Computed values

Task: estimate the rev-vdW-DF2 result for dissociation of adsorbed SiIOC(CH$_3$)(CHC(CH$_3$)(O)) into adsorbed SiOC(CH$_3$)(CHC(CH$_3$)(O)) and an adsorbed I atom on the Si-terminated (111) surface of CoSi$_2$.
Answer: Si–I distance in the transition state, breaking bond 2.98 Å, ν$_{imag}$ of the transition state (magnitude, slab frozen) 43 cm⁻¹, net Bader charge of the adsorbate at the transition state -1.32 e and zero-point energy correction to the forward activation energy -0.01 eV

Task: estimate the rev-vdW-DF2 result for the MoSi$_2$(10$\bar{1}$1) surface reaction SiF$_3$I* → SiF$_3$* + I* (hexagonal crystal structure, Si-terminated slab).
Answer: Si–I distance in the transition state, breaking bond 2.57 Å, ν$_{imag}$ of the transition state (magnitude, slab frozen) 71 cm⁻¹, net Bader charge of the adsorbate at the transition state -0.13 e and zero-point energy correction to the forward activation energy -0.02 eV